- V2Pd5 (space group C2/c): PET-OMat-S (machine-learned potential) (remark: without LO-TO splitting) top optical phonon 218 cm⁻¹
- Zr2AlN (11-20) (space group R-3m, No. 166), film thickness 6.4 Å: HSE06 hybrid DFT (remark: doubtful: it includes the strain energy of another functional's geometry) surface energy 1.94 J/m²
- CaY2Se4 (space group Imma), (110) surface, 14.5 Å film: r2SCAN meta-GGA ionization potential 5.44 eV
- InS (space group Pnnm, No. 58): HSE06 hybrid DFT calculated widest gap near the Fermi level 2.207 eV, calculated gap between filled and empty levels 2.207 eV [experimental value: band gap = 1.9 eV (orthorhombic)]
- V2NbTa2C5 (110) (space group I4/mmm, No. 139), film thickness 6.5 Å: DFT (PBEsol) work function 3.76 eV
- GdCoC2 (space group Cc, No. 9): DFT (PBEsol) energy of formation -0.42 eV per atom
- WPtCu (100) (space group P4/nmm, No. 129), film thickness 6.9 Å: r2SCAN meta-GGA surface energy 2.65 J/m²
- BaRuZnP, thin (100)-oriented layer, ~8 Å thick, indexed on the ordered crystal's axes, outermost Ru replaced by Os: DFT (PBEsol) work function 2.94 eV
- Sc5Sb3S (space group P6_3/mcm, No. 193): MACE-MPA-0 (machine-learned potential) elastic constant C44 39.17 GPa, Poisson's ratio (Hill average) 0.285
- Al5In3 (space group Amm2): HSE06 hybrid DFT calculated band gap 0.00 eV
- β-WP2, Mg dopant on a W site (Mg_W), substituted fraction x = 1/12: SevenNet-0 (machine-learned potential) substitution energy 0.48 eV
- CaRhPtGa2 (space group P4/nmm), (100) surface, 8.5 Å film: MACE-MPA-0 (machine-learned potential) surface energy 1.07 J/m²
- CaIr2SiGe (space group P4/nmm), (100) surface, 6.2 Å film: DFT-LDA work function 4.40 eV
- RaSr2F6 (space group I4/mmm), (100) surface, 6.3 Å film: r2SCAN meta-GGA surface energy 0.56 J/m²
- Cu7In6 (10-11) (space group R-3m, No. 166), film thickness 4.4 Å: AM05 work function 3.97 eV
- Mg4YPt5 (101) (space group P4/mmm, No. 123), film thickness 9.8 Å: r2SCAN meta-GGA surface energy 1.59 J/m²
- HfTi3Ni3Si5 (space group Pm, No. 6): r2SCAN meta-GGA lattice constant a 6.635 Å, lattice constant b 3.497 Å, lattice constant c 7.442 Å
- BaCa3Al8 (space group R3m, No. 160), neutral Ba antisite on the Ca site (Ba_Ca) (next to 12 Al, 3 Ba and 1 Ca), 48-atom supercell: DFT (PBEsol) density of states within about 0.4 eV of the Fermi level 0.516 states/eV per atom
- CdSiP2 (space group I-42d, No. 122), vanadium dopant on a Cd site, substituted fraction x = 1/10: r2SCAN meta-GGA (remark: doubtful: the run may have ended in a false, metastable or unconverged electronic or spin state) calculated widest gap near the Fermi level 0.865 eV, calculated gap between filled and empty levels 0.000 eV [experimental value: undoped CdSiP2 (chalcopyrite, I-42d): band gap = 2.2 eV (298 K)]
- InGa2Al2P5 (010) (space group Cm, No. 8), film thickness 5.9 Å: HISS calculated band gap 1.47 eV
- V2Ru3In (space group P4/mmm), neutral Ru vacancy (4-fold site), 24-atom cell, from the pure elements: r2SCAN meta-GGA (remark: doubtful: it includes the strain energy of another functional's geometry) defect formation energy 1.07 eV
- LaRhNiSnSb (space group Cmme, No. 67), Ge dopant on a Sb site (Ge_Sb), substituted fraction x = 1/6: r2SCAN meta-GGA substitution energy 0.15 eV
- Ba3Ag4In2 (space group C2/m, No. 12): PET-MAD-S 1.6 (machine-learned potential) shear modulus (Hill average) 14.45 GPa, Young's modulus (Hill average) 38.13 GPa, highest zone-centre vibration of the computed cell 135.8 cm⁻¹, Poisson's ratio (Hill average) 0.319, longitudinal speed of sound in a polycrystal 2.890 km/s, transverse speed of sound in a polycrystal 1.490 km/s
- Cs3Bi2 (space group C2/c, No. 15), Sn dopant on a Bi site (Sn_Bi), doped with 25% tin: LAK density of states within about 0.4 eV of the Fermi level 0.830 states/eV per atom
- Cu2HgSiSeTe3 (010) (space group Cm, No. 8), film thickness 4.3 Å: r²SCAN+SOC (remark: doubtful: the cells may differ in a second way, such as a distortion that only some of them made, so their differences needn't come from the stated change) electron affinity 4.42 eV
- LiAgMoO4 (100) (space group I-4, No. 82), film thickness 10.1 Å: DFT (PBEsol) surface energy 0.27 J/m²
- Fe2RhPd (space group P4/mmm, No. 123), Au dopant on a Pd site (Au_Pd), substituted fraction x = 1/8: r2SCAN meta-GGA density of states within about 0.4 eV of the Fermi level 0.567 states/eV per atom, net spin moment of the cell 0.000 μB, largest spin moment on one atom 3.237 μB
- MgZr6Al (space group P4/mmm), Mn substituting for Mg, 1 in 4: r²SCAN+rVV10 (remark: doubtful) net spin moment of the cell 3.88 μB
- Au2Cu3AgIn8 (space group P1, No. 1): HSE06 hybrid DFT calculated band gap 0.00 eV
- SrPd3CuB (space group P6/mmm, No. 191), neutral Cu vacancy (V_Cu), 36-atom supercell: DFT (PBEsol) density of states within about 0.4 eV of the Fermi level 0.288 states/eV per atom
- YSc4 (space group I4/mmm, No. 139): r2SCAN meta-GGA energy of formation 0.07 eV per atom
- Au4Ag3In2 (001) (space group C2/m, No. 12), film thickness 8.4 Å: r²SCAN+SOC work function 4.34 eV